First-principles data

At the r2SCAN level, Ta2Co3Ge in P63/mmc shows a calculated bandgap of 0.00 eV. At the HSE06 level, Cu₂GaAlTe₂S₂ in C2 shows a calculated bandgap of 1.56 eV. According to HSE06, AgGe2Te3 in C2/m has a calculated bandgap of 0.00 eV. According to HSE06, ordered Mg₀.₇₅Zn₀.₂₅Se in P4̄3m has a calculated bandgap of 3.20 eV.